Computed values

- LaSO in Cmce, orthorhombic, (110) face, 5.4 Å film: DFT (LDA) surface energy σ 1.2 J/m^2
- L12 PtNi3 in Pm-3m, (111) surface, 8.4 Å film: PW91 (remark: doubtful: it includes the strain energy of another functional's geometry) surface energy σ 2.1 J/m^2
- GaBSb2 in R3m, rhombohedral, (11-20) face, 4.0 Å film: DFT-PBEsol surface energy σ 0.5 J/m^2
- wolframite-type ScTaO4, (001) face, 7.6 Å film: MACE-MPA-0 (machine-learned potential) surface energy σ 1.3 J/m^2
- CaV2O6 in C2/m, monoclinic, (110) face, 10.3 Å film: DFT-PBE (remark: doubtful: it includes the strain energy of another functional's geometry) surface energy σ 0.4 J/m^2
- VWSi4 in C2/m, monoclinic, (110) face, 11.9 Å film: DFT-PBE surface energy σ 2.2 J/m^2
- CrAlB3 in Cm, monoclinic, (010) face, 7.3 Å film: DFT (LDA) (remark: doubtful: it includes the strain energy of another functional's geometry) surface energy σ 2.9 J/m^2
- Mn in P4132, (001) surface, 4.4 Å film: CHGNet 0.3.0 (machine-learned potential) surface energy σ 2.5 J/m^2
- ZrTiVN3 in P3m1, trigonal, (11-20) face, 7.6 Å film: DFT-PBEsol surface energy σ 2.6 J/m^2
- orthorhombic Ag3Sn, (100) face, 9.6 Å film: PBE+D3 (remark: doubtful: it includes the strain energy of another functional's geometry) surface energy σ 1.0 J/m^2
- Si3Ge2C3 in Fmm2, orthorhombic, (110) face, 7.1 Å film: DFT-PBEsol surface energy σ 1.8 J/m^2
- AgCuIn4 in Cmme, orthorhombic, (110) face, 9.4 Å film: DFT-PBEsol surface energy σ 0.7 J/m^2
- hcp Y, (0001) face, 8.4 Å film: MEAM (force field) surface energy σ 1.7 J/m^2
- TiAu4 in I4/m, tetragonal, (110) face, 9.1 Å film: DFT-r2SCAN (remark: doubtful: it includes the strain energy of another functional's geometry) surface energy σ 1.2 J/m^2
- Sc5GaN6 in C2/m, monoclinic, (100) face, 6.8 Å film: DFT-PBE surface energy σ 1.1 J/m^2
- rutile TiO2 in P42/mnm, (001) surface, 5.9 Å film: SevenNet-l3i5+D3(BJ) (machine-learned potential) surface energy σ 1.3 J/m^2; vs experiment: TiO2 (rutile, P42/mnm): mean surface energy 2.2 J/m² (surface enthalpy)